Relaxed structures from a DFT study of these cases:
- a (001) superlattice of perovskite BaTiO3 and BaSnO3; 2 and 2 cation planes in turn, stress-free
- perovskite BaSnO3; stress-free

They can include metastable forms, forms that only their symmetry keeps from distorting, and reference structures, such as a clean host or a free molecule. Many lattices were held, and may come from another functional. Learned potentials proposed many of the starting structures, and made any amorphous part.

A crystal, started in the perovskite structure (Ba2SnTiO6), loosely relaxed in PBEsol with the lattice free:
{"group": "P2", "cell": {"a": 4.082, "b": 4.089, "c": 16.09, "beta": 90.03}, "sites": [["Ba", "1a", 0, 0.0007, 0], ["Ba", "1b", 0, 0.9848, 0.5], ["Ba", "2e", 0.0068, 0.993, 0.7434], ["O", "1c", 0.5, 0.5012, 0], ["O", "1d", 0.5, 0.511, 0.5], ["O", "2e", 0.0002, 0.5001, 0.1287], ["O", "2e", 0.0182, 0.5028, 0.3786], ["O", "2e", 0.4933, 0.5078, 0.7418], ["O", "2e", 0.4959, 0.0198, 0.6212], ["O", "2e", 0.4996, 0.0008, 0.1287], ["Sn", "2e", 0.4998, 0.5004, 0.1288], ["Ti", "2e", 0.4727, 0.4703, 0.3787]]}

A crystal, started in the perovskite structure (Ba2SnTiO6), loosely relaxed in PBEsol with the lattice free:
{"group": "C2/m", "cell": {"a": 5.785, "b": 5.762, "c": 16.102, "beta": 90.04}, "sites": [["Ba", "2a", 0, 0, 0], ["Ba", "2c", 0, 0, 0.5], ["Ba", "4i", 0.007, 0, 0.7434], ["O", "2b", 0, 0.5, 0], ["O", "2d", 0, 0.5, 0.5], ["O", "4i", 0.0067, 0.5, 0.2581], ["O", "8j", 0.2385, 0.2571, 0.6214], ["O", "8j", 0.2499, 0.2497, 0.1287], ["Sn", "4i", 0.0002, 0.5, 0.8712], ["Ti", "4i", 0.0276, 0.5, 0.6214]]}

A crystal, started in the perovskite structure (Ba2SnTiO6), relaxed in PBEsol with the lattice free:
{"group": "Amm2", "cell": {"a": 16.079, "b": 5.769, "c": 5.793}, "sites": [["Ba", "2a", 0, 0, 0.014], ["Ba", "2b", 0.5, 0, 0.9991], ["Ba", "4c", 0.2434, 0, 0.0069], ["O", "2a", 0, 0, 0.4896], ["O", "2b", 0.5, 0, 0.4986], ["O", "4c", 0.2417, 0, 0.492], ["O", "8f", 0.1212, 0.2418, 0.7388], ["O", "8f", 0.3713, 0.2496, 0.7494], ["Sn", "4c", 0.3711, 0, 0.4994], ["Ti", "4c", 0.1212, 0, 0.5293]]}

A crystal, started in the perovskite structure (Ba2SnTiO6), relaxed in r2SCAN+rVV10 with the lattice free:
{"group": "Amm2", "cell": {"a": 16.112, "b": 5.776, "c": 5.798}, "sites": [["Ba", "2a", 0, 0, 0.0124], ["Ba", "2b", 0.5, 0, 0.9994], ["Ba", "4c", 0.244, 0, 0.006], ["O", "2a", 0, 0, 0.4906], ["O", "2b", 0.5, 0, 0.499], ["O", "4c", 0.2424, 0, 0.4931], ["O", "8f", 0.1216, 0.2414, 0.7385], ["O", "8f", 0.3717, 0.2496, 0.7496], ["Sn", "4c", 0.3715, 0, 0.4997], ["Ti", "4c", 0.1215, 0, 0.5288]]}

A crystal, started in the perovskite structure (Ba2SnTiO6), relaxed in LDA with the lattice free:
{"group": "Amm2", "cell": {"a": 15.962, "b": 5.709, "c": 5.725}, "sites": [["Ba", "2a", 0, 0, 0.0121], ["Ba", "2b", 0.5, 0, 0.9992], ["Ba", "4c", 0.2431, 0, 0.0059], ["O", "2a", 0, 0, 0.4908], ["O", "2b", 0.5, 0, 0.4987], ["O", "4c", 0.2417, 0, 0.4931], ["O", "8f", 0.1213, 0.2433, 0.7405], ["O", "8f", 0.3713, 0.2496, 0.7495], ["Sn", "4c", 0.3712, 0, 0.4994], ["Ti", "4c", 0.1213, 0, 0.5258]]}
